DFT results

compound & system & functional & remark & integrated IR absorption intensity per cell, polarised along the surface normal [km/mol] \\
\hline
alpha-cristobalite SiO2 (101) surface carrying 4.9 × 10¹⁴ single silanols/cm² & band of the bend of OH bonded to Si (the 2nd highest in wavenumber of 3 such; one mode per cell) at the reacting site after the step O-H* + RuCpEt(CO)2 → O-Ru(C5H5)(CO)2* + C2H6, cell area 1.6 nm² & rev-vdW-DF2 & not checked against measurements; the product may have lower forms & 5.2 \\